LaRhP (I41md): calculated and measured properties

Superconducting temperature: calculated: isotropic Eliashberg theory in PBEsol 2.9 K; anisotropic Eliashberg theory in PBEsol 3 K | experiment: 2.5 K
Band gap: calculated: vdW-DF3-opt2 0.00 eV; r2SCAN+SOC 0.00 eV; PBEsol+U+SOC 0.00 eV; HISS+SOC 0.00 eV; MS-B86bl 0.00 eV; r2SCAN 0.00 eV; MS-PBEl 0.00 eV; PBEsol 0.00 eV; MN12-L 0.00 eV; optB88-vdW 0.00 eV; LDA 0.00 eV; HSE06 0.00 eV; HSE12s 0.00 eV; PBEsol+DMFT 0.00 eV | experiment: 0 eV (a metal, no gap)
Electron-phonon coupling: calculated: PBEsol 0.644; linear response in PBEsol 0.63; r2SCAN 0.602 | experiment: 0.52